| Formula | Symmetry | Case | Method | Remark | Surface energy [J/m2] |
|---|---|---|---|---|---|
| Ni2SnAs | Pmmn | (001) surface, 13.0 Å film | MACE-MPA-0 (machine-learned potential) | - | 0.86 |
| intermetallic Pd2Au3CuSn6 | P-3m1, trigonal | (10-10)-oriented surface, 3.6 Å film | HSE06 hybrid DFT | doubtful: it includes the strain energy of another functional's geometry | 0.68 |
| Sc3SeS2 | Immm, orthorhombic | (001)-oriented surface, 22.2 Å film | optB86b-vdW | doubtful: it includes the strain energy of another functional's geometry | 1.43 |
| half-Heusler NaCdAs | - | (110)-oriented surface, 18.4 Å film | HSE06 hybrid DFT | doubtful: it includes the strain energy of another functional's geometry | 0.36 |
| Hf4Rh3Zn | I4/mmm | (100) surface, 6.9 Å film | r2SCAN meta-GGA | doubtful: the cells may differ in a second way, such as a distortion that only some of them made, so their differences needn't come from the stated change | 1.64 |
| Cu2PSe4 | I-42m | (101) surface, 4.8 Å film | optB86b-vdW | doubtful: it includes the strain energy of another functional's geometry | 0.37 |
| La3CSb | P63/mmc | (10-10) surface, 18.1 Å film | DFT (PBEsol) | - | 0.65 |
| nickel boride (Ni3B) | I-4, tetragonal | (110)-oriented surface, 11.8 Å film | r2SCAN meta-GGA | - | 2.18 |